Simulation summary

We ran r2SCAN on LaCu2GaSi in P4/nmm and found that its root mean square Fermi speed is 0.65 ×10⁶ m/s, its coupling weighted logarithmic mean phonon energy is 15 meV, its coupling weighted root mean square phonon energy is 20 meV, its lambda times mean square phonon energy is 160 meV², its phonon energy below which half of lambda lies is 14 meV and its highest phonon energy is 39 meV. We ran r2SCAN with spin–orbit coupling on mobile holes (h⁺) in LiNbO3-type ZnTiO3 in No. 161 and found that its highest power factor over relaxation time (300 K) is 15 ×10¹⁰ W/(m K² s), its highest power factor over relaxation time (600 K) is 38 ×10¹⁰ W/(m K² s) and its highest power factor over relaxation time (900 K) is 51 ×10¹⁰ W/(m K² s). We ran r2SCAN on Ba1 P1 Pt1 in No. 198 and found that its formation energy is -1.26 eV per atom. We ran HSE06 on the inner-shell 3d5/2 electrons of La atoms in La2 Mg1 Ni2 in No. 127 and found that its binding energy from the Fermi level is 826.73 eV.